DFT results

With PBEsol + Boltzmann transport with a constant relaxation time, we obtain for SrPd2Ge2 in I4/mmm (r2SCAN structure) (remark: the same calculation in r2SCAN missed its lab check on Hall coefficients for a constant mean free path) an ordinary low-field Hall coefficient RH for B ∥ a at 295 K (negative for electrons) of 1.68 ×10⁻¹⁰ m³/C, an ordinary weak-field Hall coefficient at 295 K with the field along the c axis (negative for electron-like carriers) of 0.088 ×10⁻¹⁰ m³/C and an ordinary ⟨RH⟩ (295 K, B → 0, orientation average) of 1.15 ×10⁻¹⁰ m³/C.

Calculations on RuHfSb in F-43m (r2SCAN structure) with r²SCAN+SOC + Boltzmann transport with a constant relaxation time (remark: the same calculation in r2SCAN missed its lab check on Hall coefficients for a constant mean free path) yield an ordinary RH at 295 K (low-field limit, negative if electron-like) of 2.44 ×10⁻¹⁰ m³/C.

Calculations on klockmannite CuSe in P63/mmc (r2SCAN structure) with HSE06 + Boltzmann transport with a constant relaxation time (remark: the same calculation in r2SCAN missed its lab check on Hall coefficients for a constant mean free path; so anisotropic that a polycrystal's value can lie far from the mean) yield an ordinary low-field Hall coefficient RH for B ∥ a at 295 K (negative for electrons) of 4.43 ×10⁻¹⁰ m³/C, an ordinary weak-field Hall coefficient at 295 K with the field along the c axis (negative for electron-like carriers) of 7.97 ×10⁻¹⁰ m³/C and an ordinary ⟨RH⟩ (295 K, B → 0, orientation average) of 5.61 ×10⁻¹⁰ m³/C.

With r²SCAN+SOC + Boltzmann transport with a constant relaxation time, we obtain for Cu4La5P4O4Cl2 in I4/mmm (r2SCAN structure) (remark: the same calculation in r2SCAN missed its lab check on Hall coefficients for a constant mean free path; a component's sign depends on the scattering that is assumed; may not be converged; so anisotropic that a polycrystal's value can lie far from the mean; numerically unsure, as it hardly conducts in one direction) an ordinary low-field Hall coefficient RH for B ∥ a at 295 K (negative for electrons) of 49.0 ×10⁻¹⁰ m³/C, an ordinary weak-field Hall coefficient at 295 K with the field along the c axis (negative for electron-like carriers) of -3.11 ×10⁻¹⁰ m³/C and an ordinary ⟨RH⟩ (295 K, B → 0, orientation average) of 31.6 ×10⁻¹⁰ m³/C.

Calculations on Rh3Y2Ge in R-3m (r2SCAN structure) with PBEsol + Boltzmann transport with a constant mean free path (remark: the same calculation in r2SCAN missed its lab check; so anisotropic that a polycrystal's value can lie far from the mean) yield an ordinary low-field Hall coefficient RH for B ∥ a at 295 K (negative for electrons) of -1.46 ×10⁻¹⁰ m³/C, an ordinary weak-field Hall coefficient at 295 K with the field along the c axis (negative for electron-like carriers) of 2.95 ×10⁻¹⁰ m³/C and an ordinary ⟨RH⟩ (295 K, B → 0, orientation average) of 0.009 ×10⁻¹⁰ m³/C.

Calculations on Sn2Ni2La in P4/nmm (r2SCAN structure) with PBEsol + Boltzmann transport with a constant mean free path (remark: the same calculation in r2SCAN missed its lab check) yield an ordinary low-field Hall coefficient RH for B ∥ a at 295 K (negative for electrons) of 0.973 ×10⁻¹⁰ m³/C, an ordinary weak-field Hall coefficient at 295 K with the field along the c axis (negative for electron-like carriers) of -0.567 ×10⁻¹⁰ m³/C and an ordinary ⟨RH⟩ (295 K, B → 0, orientation average) of 0.460 ×10⁻¹⁰ m³/C.

Calculations on ZrNiAl in P-62m (r2SCAN structure) with HSE06 + Boltzmann transport with a constant mean free path (remark: the same calculation in r2SCAN missed its lab check; so anisotropic that a polycrystal's value can lie far from the mean) yield an ordinary low-field Hall coefficient RH for B ∥ a at 295 K (negative for electrons) of -2.48 ×10⁻¹⁰ m³/C, an ordinary weak-field Hall coefficient at 295 K with the field along the c axis (negative for electron-like carriers) of 68.5 ×10⁻¹⁰ m³/C and an ordinary ⟨RH⟩ (295 K, B → 0, orientation average) of 21.2 ×10⁻¹⁰ m³/C.

With PBEsol + Boltzmann transport with a constant mean free path, we obtain for NiZr5Sb3 in P63/mcm (r2SCAN structure) (remark: the same calculation in r2SCAN missed its lab check; the mean Hall coefficient's sign depends on the scattering that is assumed; so anisotropic that a polycrystal's value can lie far from the mean) an ordinary low-field Hall coefficient RH for B ∥ a at 295 K (negative for electrons) of 0.628 ×10⁻¹⁰ m³/C, an ordinary weak-field Hall coefficient at 295 K with the field along the c axis (negative for electron-like carriers) of 9.36 ×10⁻¹⁰ m³/C and an ordinary ⟨RH⟩ (295 K, B → 0, orientation average) of 3.54 ×10⁻¹⁰ m³/C.

With PBEsol + Boltzmann transport with a constant relaxation time, we obtain for PtHg2 in P4/mmm (r2SCAN structure) (remark: the same calculation in r2SCAN missed its lab check on Hall coefficients for a constant mean free path; the lattice has imaginary phonons at 295 K in one or more functionals; the mean Hall coefficient's sign depends on the scattering that is assumed) an ordinary low-field Hall coefficient RH for B ∥ a at 295 K (negative for electrons) of -0.400 ×10⁻¹⁰ m³/C, an ordinary weak-field Hall coefficient at 295 K with the field along the c axis (negative for electron-like carriers) of 0.282 ×10⁻¹⁰ m³/C and an ordinary ⟨RH⟩ (295 K, B → 0, orientation average) of -0.172 ×10⁻¹⁰ m³/C.

With PBEsol + Boltzmann transport with a constant relaxation time, we obtain for B2 ZnLu in Pm-3m (r2SCAN structure) (remark: the same calculation in r2SCAN missed its lab check on Hall coefficients for a constant mean free path; the mean Hall coefficient's sign depends on the scattering that is assumed) an ordinary RH at 295 K (low-field limit, negative if electron-like) of 0.655 ×10⁻¹⁰ m³/C.

Calculations on Y2ReC2 in Pnma (r2SCAN structure, axes b < a < c) with HSE06 + Boltzmann transport with a constant relaxation time (remark: the same calculation in r2SCAN missed its lab check on Hall coefficients for a constant mean free path; the mean Hall coefficient's sign depends on the scattering that is assumed) yield an ordinary low-field Hall coefficient RH for B ∥ a at 295 K (negative for electrons) of -4.09 ×10⁻¹⁰ m³/C, a weak-field ordinary Hall coefficient at 295 K with the magnetic field along the b axis of 13.4 ×10⁻¹⁰ m³/C, an ordinary weak-field Hall coefficient at 295 K with the field along the c axis (negative for electron-like carriers) of -7.66 ×10⁻¹⁰ m³/C and an ordinary ⟨RH⟩ (295 K, B → 0, orientation average) of 0.564 ×10⁻¹⁰ m³/C.

With PBEsol + Boltzmann transport with a constant relaxation time, we obtain for NiLuGe3 in Cmmm (r2SCAN structure, axes c < a < b) (remark: the same calculation in r2SCAN missed its lab check on Hall coefficients for a constant mean free path; a component's sign depends on the scattering that is assumed; so anisotropic that a polycrystal's value can lie far from the mean) an ordinary low-field Hall coefficient RH for B ∥ a at 295 K (negative for electrons) of 1.34 ×10⁻¹⁰ m³/C, a weak-field ordinary Hall coefficient at 295 K with the magnetic field along the b axis of 2.23 ×10⁻¹⁰ m³/C, an ordinary weak-field Hall coefficient at 295 K with the field along the c axis (negative for electron-like carriers) of 1.01 ×10⁻¹⁰ m³/C and an ordinary ⟨RH⟩ (295 K, B → 0, orientation average) of 1.53 ×10⁻¹⁰ m³/C.

With HSE06 + Boltzmann transport with a constant mean free path, we obtain for Ru5Mg2B4 in Pbam (r2SCAN structure, axes c < a < b) (remark: the same calculation in r2SCAN missed its lab check; a component's sign depends on the scattering that is assumed; so anisotropic that a polycrystal's value can lie far from the mean) an ordinary low-field Hall coefficient RH for B ∥ a at 295 K (negative for electrons) of 4.65 ×10⁻¹⁰ m³/C, a weak-field ordinary Hall coefficient at 295 K with the magnetic field along the b axis of 5.05 ×10⁻¹⁰ m³/C, an ordinary weak-field Hall coefficient at 295 K with the field along the c axis (negative for electron-like carriers) of -7.07 ×10⁻¹⁰ m³/C and an ordinary ⟨RH⟩ (295 K, B → 0, orientation average) of 0.876 ×10⁻¹⁰ m³/C.

With r²SCAN + Boltzmann transport with a constant relaxation time, we obtain for δ-Ga (r2SCAN structure) (remark: this method missed its lab check on Hall coefficients for a constant mean free path; the mean Hall coefficient's sign depends on the scattering that is assumed) an ordinary low-field Hall coefficient RH for B ∥ a at 295 K (negative for electrons) of 0.348 ×10⁻¹⁰ m³/C, an ordinary weak-field Hall coefficient at 295 K with the field along the c axis (negative for electron-like carriers) of 1.72 ×10⁻¹⁰ m³/C and an ordinary ⟨RH⟩ (295 K, B → 0, orientation average) of 0.806 ×10⁻¹⁰ m³/C.

Calculations on GaPtLi2 in F-43m with PBEsol + Boltzmann transport with electron-phonon scattering (remark: the same calculation in r2SCAN missed its lab check on Hall coefficients for a constant mean free path) yield an ordinary RH at 295 K (low-field limit, negative if electron-like) of 0.729 ×10⁻¹⁰ m³/C and a μ_Hall (T = 295 K, e-ph scattering only) of 8.8 cm²/Vs.

Calculations on Sn2Sc in I41/amd (r2SCAN structure) with LAK + Boltzmann transport with a constant mean free path (remark: the same calculation in r2SCAN missed its lab check; so anisotropic that a polycrystal's value can lie far from the mean) yield an ordinary low-field Hall coefficient RH for B ∥ a at 295 K (negative for electrons) of -1.62 ×10⁻¹⁰ m³/C, an ordinary weak-field Hall coefficient at 295 K with the field along the c axis (negative for electron-like carriers) of -0.594 ×10⁻¹⁰ m³/C and an ordinary ⟨RH⟩ (295 K, B → 0, orientation average) of -1.28 ×10⁻¹⁰ m³/C.

With HSE06 + Boltzmann transport with a constant mean free path, we obtain for MnP-type RhSi (r2SCAN structure, axes b < a < c) (remark: the same calculation in r2SCAN missed its lab check; the mean Hall coefficient's sign depends on the scattering that is assumed; so anisotropic that a polycrystal's value can lie far from the mean) an ordinary low-field Hall coefficient RH for B ∥ a at 295 K (negative for electrons) of -0.114 ×10⁻¹⁰ m³/C, a weak-field ordinary Hall coefficient at 295 K with the magnetic field along the b axis of 8.01 ×10⁻¹⁰ m³/C, an ordinary weak-field Hall coefficient at 295 K with the field along the c axis (negative for electron-like carriers) of -8.75 ×10⁻¹⁰ m³/C and an ordinary ⟨RH⟩ (295 K, B → 0, orientation average) of -0.286 ×10⁻¹⁰ m³/C.

Calculations on ullmannite-type PdSbS (r2SCAN structure) with LAK + Boltzmann transport with a constant mean free path (remark: the same calculation in r2SCAN missed its lab check; the mean Hall coefficient's sign depends on the scattering that is assumed) yield an ordinary RH at 295 K (low-field limit, negative if electron-like) of 9.68 ×10⁻¹⁰ m³/C.

With PBEsol + Boltzmann transport with a constant mean free path, we obtain for NiHf5Sb3 in P63/mcm (r2SCAN structure) (remark: the same calculation in r2SCAN missed its lab check; the mean Hall coefficient's sign depends on the scattering that is assumed; so anisotropic that a polycrystal's value can lie far from the mean) an ordinary low-field Hall coefficient RH for B ∥ a at 295 K (negative for electrons) of 3.94 ×10⁻¹⁰ m³/C, an ordinary weak-field Hall coefficient at 295 K with the field along the c axis (negative for electron-like carriers) of -0.925 ×10⁻¹⁰ m³/C and an ordinary ⟨RH⟩ (295 K, B → 0, orientation average) of 2.32 ×10⁻¹⁰ m³/C.

Calculations on Bi3Sr in Pm-3m (r2SCAN structure) with HSE06 + Boltzmann transport with a constant relaxation time (remark: the same calculation in r2SCAN missed its lab check on Hall coefficients for a constant mean free path; without dispersion, so weakly bound layers or chains may lie too far apart) yield an ordinary RH at 295 K (low-field limit, negative if electron-like) of 1.12 ×10⁻¹⁰ m³/C.

Calculations on PbSc3B in Pm-3m (r2SCAN structure) with r²SCAN + Boltzmann transport with a constant relaxation time (remark: this method missed its lab check on Hall coefficients for a constant mean free path; the mean Hall coefficient's sign depends on the scattering that is assumed) yield an ordinary RH at 295 K (low-field limit, negative if electron-like) of -26.0 ×10⁻¹⁰ m³/C.

Calculations on RuLuB4 in Pbam (r2SCAN structure, axes c < a < b) with HSE06 + Boltzmann transport with a constant relaxation time (remark: the same calculation in r2SCAN missed its lab check on Hall coefficients for a constant mean free path) yield an ordinary low-field Hall coefficient RH for B ∥ a at 295 K (negative for electrons) of -1.91 ×10⁻¹⁰ m³/C, a weak-field ordinary Hall coefficient at 295 K with the magnetic field along the b axis of -6.91 ×10⁻¹⁰ m³/C, an ordinary weak-field Hall coefficient at 295 K with the field along the c axis (negative for electron-like carriers) of -10.8 ×10⁻¹⁰ m³/C and an ordinary ⟨RH⟩ (295 K, B → 0, orientation average) of -6.54 ×10⁻¹⁰ m³/C.

With PBEsol + Boltzmann transport with electron-phonon scattering, we obtain for CsCl-type AlOs (remark: the same calculation in r2SCAN missed its lab check on Hall coefficients for a constant mean free path) an ordinary RH at 295 K (low-field limit, negative if electron-like) of 1.18 ×10⁻¹⁰ m³/C and a μ_Hall (T = 295 K, e-ph scattering only) of 19 cm²/Vs.

Calculations on RhHfSi in Pnma (r2SCAN structure, axes b < a < c) with r²SCAN+SOC + Boltzmann transport with a constant mean free path (remark: the same calculation in r2SCAN missed its lab check; a component's sign depends on the scattering that is assumed) yield an ordinary low-field Hall coefficient RH for B ∥ a at 295 K (negative for electrons) of -0.632 ×10⁻¹⁰ m³/C, a weak-field ordinary Hall coefficient at 295 K with the magnetic field along the b axis of 2.36 ×10⁻¹⁰ m³/C, an ordinary weak-field Hall coefficient at 295 K with the field along the c axis (negative for electron-like carriers) of 0.512 ×10⁻¹⁰ m³/C and an ordinary ⟨RH⟩ (295 K, B → 0, orientation average) of 0.746 ×10⁻¹⁰ m³/C.